Simulation summary

- YScO2(O2) (Cm): r²SCAN position of the hole polaron level relative to the valence band edge 1.85 eV, EST (hole) 0.68 eV, O-site self-trapped hole (STH) level above the valence band edge 1.85 eV
- HfZrSeS5 (Pm): r²SCAN ρ 4.78 g/cm^3, formation energy with respect to competing phases 18 meV per atom, cohesive energy per atom 5.04 eV atom⁻¹
- ordered W0.4Mo0.6 (I4/mmm), (110) facet: learned potential, on a structure that it relaxed and DFT didn't CO adsorption energy from a machine learning potential (structure relaxed with that potential, not DFT) -1.75 eV
- BaAu2Sb2 (P21/m), (11-2) facet: r2SCAN+rVV10 E_vac − EF 4.0 eV